Computed values

| crystal | symmetry | method | remark | energy cost of H2 loss [eV per molecule] |
|---|---|---|---|---|
| K2LiAlH6 | Fm-3m | DFT (r2SCAN) | the crystal is unstable | 1.01 |